We ran r2SCAN on Ag$_2$In$_2$S$_3$O (space group Pm) and found that its G$_H$ is 23.01 GPa, its Young's modulus E in the Hill approximation is 60.03 GPa, its polycrystalline Poisson's ratio ν (Hill average) is 0.305, its longitudinal wave speed c$_L$ in a polycrystal is 3.794 km/s, its shear sound speed (polycrystalline) is 2.011 km/s and its Debye temperature from elastic constants is 245.1 K.
When ordered CdSe$_{0.5}$Te$_{0.5}$ (space group Pmc2$_1$) is calculated with BLYP (remark: doubtful: it includes the strain energy of another functional's geometry), the E$_f$ is -0.57 eV atom⁻¹.
When a (010) thin film of NbPd$_2$ (thickness ~10 Å, Ag replacing the outermost Pd atoms) is calculated with HSE12, the vacuum work function is 4.14 eV.
We ran LDA on the (001) surface of Ru2GeSi (space group P21) (14.3 Å film) and found that its vacuum work function is 4.84 eV.
When a (100) thin film of CoCu$_2$Al$_4$ (roughly 12 angstroms thick, using the ordered phase's crystallographic axes, outermost aluminum atoms replaced by tin) is calculated with HSEsol, the mean density of states in a window of roughly ±0.2 eV centred on E$_F$ is 0.383 states/eV per atom.
When the (0 0 1) facet of RhIn$_4$ (space group P4/mmm) (12.0 Å slab) is calculated with HSE06, the vacuum work function is 3.73 eV.
When the (010) surface of Zr2NiS4 (space group Cm) (5.5 Å film) is calculated with LDA, the CBM depth below vacuum is 4.52 eV.
When the (100) surface of RuRhNi2 (space group I-4m2) (3.6 Å film) is calculated with r2SCAN+rVV10, the vacuum work function is 5.11 eV.
When the (110) surface of Y3Pd2Al (space group P4/mmm) (4.9 Å film) is calculated with MS-B86bl (remark: doubtful: it includes the strain energy of another functional's geometry), the surface energy σ is 1.01 J m-2.
We ran EV93 on the Sc$_{Ru}^{0}$ defect in ScRu$_2$Ga$_2$ (space group P4/mbm) (calculated in a cell of 30 atoms) and found that its mean density of states in a window of roughly ±0.4 eV centred on E$_F$ is 0.518 states/eV per atom.
We ran LDA on the Mo$_{i}^{0}$ defect in Y$_2$SiMoO$_8$ (space group C2) (calculated in a cell of 24 atoms) and found that its net spin magnetisation per cell is 0.003 Bohr magnetons and its largest atomic spin magnetic moment is 0.463 Bohr magnetons.
When a (101) thin film of Mg$_2$PdSn$_2$ (roughly 9 angstroms thick, using the ordered phase's crystallographic axes, outermost magnesium atoms replaced by cadmium) is calculated with r2SCAN, the vacuum work function is 3.96 eV.
We ran vdW-DF-C09 on the Ge$_{As}$ defect in KNa$_2$AsI$_6$ (space group R3) (site fraction 1/4) and found that its net spin magnetisation per cell is 1 Bohr magnetons and its largest atomic spin magnetic moment is 0.161 Bohr magnetons.
We ran PBEsol on Cl substituting for Se in a sheet of Mg2SeI2 (1 in 9) and found that its calculated width of the largest electronic gap close to E$_F$ is 2.628 eV and its calculated HOMO-LUMO energy gap ΔE$_{HL}$ is 0.000 eV.
When the V$_{Nb}^{0}$ defect (site 3 of 5) in Nb$_{12}$Al$_3$Sn (space group Pmmm) (supercell size: 32 atoms, reference: pure elements) is calculated with PBEsol, the formation energy is 2.47 eV.
We ran PBEsol on the Hf$_{i}^{0}$ defect in ordered Zr$_{0.75}$Hf$_{0.25}$O$_2$ (space group Pmm2) (calculated in a cell of 24 atoms) and found that its largest host-atom relaxation distance is 0.287 Å.